Computed values

HfGeO4 [P4/nbm], (100) surface, 7.6 Å film by HSE06 hybrid DFT => electron affinity 3.3 eV
rhombohedral Al1 Ga4 N2 P3 (11-20) surface [R3m, no. 160], 5.4 Å film by r2SCAN meta-GGA => electron affinity 4.4 eV
orthorhombic Pb1 Sn3 Te4 [Cmmm, no. 65], neutral Te on the Sn site (site 1 of 2), 32-atom cell, from the pure elements by MACE-MPA-0 (machine-learned potential) (remark: doubtful) => formation energy 1.2 eV
tetragonal Ag1 Au1 Ge2 La1 (100) surface [I-4m2, no. 119], 6.5 Å film by r2SCAN meta-GGA => surface energy 1.2 J/m²
hexagonal Al1 N1 Nb1 Ti1 [P-6m2, no. 187] by SevenNet-l3i5 (machine-learned potential) => shear modulus (Hill average) 74.29 GPa, Young's modulus (Hill average) 195.3 GPa, elastic constant C11 265.1 GPa, elastic constant C12 119.3 GPa, elastic constant C13 128.3 GPa, elastic constant C33 297.9 GPa
TiIrSi [P-62m] by MS-PBEl => density of states within about 0.4 eV of the Fermi level 0.592 states/eV per atom
triclinic Se10 Sn3 Ti2 [P-1, no. 2], Te dopant on a Se site (site 2 of 5), 1 in 20 by HSE06+D3(BJ) (remark: doubtful: it includes the strain energy of another functional's geometry) => substitution energy 0.6 eV
rhombohedral ordered GaP0.2As0.6Sb0.2 (11-20) surface [R3m, no. 160], 6.1 Å film by GAM (remark: doubtful: it includes the strain energy of another functional's geometry) => surface energy 0.4 J/m²
tetragonal In5 Ti2 [P4/mbm, no. 127] by PBEsol+DMFT => largest lasting moment of a d shell in the paramagnet 0.419 μB, largest instantaneous moment of a d shell 1.705 μB
CdZn5S4Te2 [P3m1], neutral Te-on-Zn antisite (site 4 of 5), 36-atom cell by DFT-LDA => calculated gap between filled and empty levels 0.111 eV
tetragonal In1 O8 V2 Y1 [I-4m2, no. 119], Mo dopant on a vanadium site (site 2 of 2), 1 in 8 by r2SCAN meta-GGA => lattice constant a 7.016 Å, lattice constant c 6.328 Å, mean distance from the doped site to its 4 nearest neighbours 1.761 Å, change in volume per atom 1.673 %
orthorhombic B1 Y1 [Cmcm, no. 63], neutral Y vacancy, 36-atom cell, B-rich by HSE06 hybrid DFT (remark: doubtful: it includes the strain energy of another functional's geometry) => formation energy 1.9 eV
TiTaNbRu3 [P4mm] by vdW-DF-cx => density of states within about 0.4 eV of the Fermi level 0.755 states/eV per atom
La5As4Bi [I4/mmm] by HSE12s => density of states within about 0.2 eV of the Fermi level 0.051 states/eV per atom
tetragonal Se4 Ti5 [I4/m, no. 87], Ru dopant on a Ti site (7-fold site), 1 in 15 by r2SCAN meta-GGA => density of states within about 0.4 eV of the Fermi level 0.672 states/eV per atom
IrCo [I41/amd], (001) surface, 3.7 Å film by HISS (remark: doubtful: it includes the strain energy of another functional's geometry) => surface energy 2.3 J/m²
monoclinic Mn1 S3 Zr1 [P21/m, no. 11] by DFT (PBEsol) => shortest distance between two atoms 2.383 Å
orthorhombic Co1 Ge1 Zr1 (010) surface [Pnma, no. 62], 3.9 Å film by r²SCAN+rVV10 => surface energy 2.4 J/m²
monoclinic Ga1 La4 Sb1 [C2/c, no. 15] by DFT (PBEsol) => formation energy -0.6 eV per atom
rhombohedral Bi3 Se4 [R-3m, no. 166], Sn dopant on a Bi site (site 2 of 2), 1 in 12 by r²SCAN+D3(BJ) => density of states within about 0.4 eV of the Fermi level 0.318 states/eV per atom
hexagonal C2 Ge1 Nb4 Sb1 [P-6m2, no. 187], neutral interstitial Sb, 32-atom cell by SCAN+rVV10 => density of states within about 0.4 eV of the Fermi level 0.442 states/eV per atom
orthorhombic ordered ZrI0.5Cl0.5Br2 [Amm2, no. 38] by DFT-LDA => density of states within about 0.4 eV of the Fermi level 0.569 states/eV per atom
Y8CN3 [R-3m], Hf substituting for Y (next to 3 N), 1 in 32 by r2SCAN meta-GGA => lattice constant a 7.048 Å, lattice constant c 17.78 Å, mean distance from the doped site to its 3 nearest neighbours 2.187 Å, change in volume per atom -0.871 %
LiOH [P4/nmm] by MS-PBEl => calculated widest gap near the Fermi level 5.056 eV, calculated gap between filled and empty levels 5.056 eV
triclinic Ba2 Ca3 Sr2 [P-1, no. 2] by DFT (PBEsol) => bulk modulus 13 GPa
FrAt [Pm-3m] by DFT (PBEsol) => static dielectric constant 8
tetragonal Ba1 La3 Mg10 Si6 [I4mm, no. 107] by MACE-MPA-0 (machine-learned potential) => bulk modulus 51 GPa
ErRu2Si2 [I4/mmm] by HSE06 hybrid DFT => density of states within about 0.2 eV of the Fermi level 0.368 states/eV per atom, spin polarisation near the Fermi level -4.20 %, largest spin moment on one atom 3.036 μB [measured: ordered moment = 6.6 μB (for Er)]
K7NaO4 [Imm2] by r²SCAN+D3(BJ) => mean electron effective mass 0.41 electron masses
monoclinic Cr5 K1 Se8 [C2/m, no. 12] by r2SCAN meta-GGA => calculated widest gap near the Fermi level 0.512 eV, calculated gap between filled and empty levels 0.512 eV
Fe5C2 [C2/c], (001) surface, 7.3 Å film by HSE06 hybrid DFT => net magnetic moment 1.8 μB per atom
trigonal Co1 H6 Li1 Na2 (11-20) surface [P-3m1, no. 164], 10.0 Å film by HSE06 hybrid DFT => calculated band gap 3.8 eV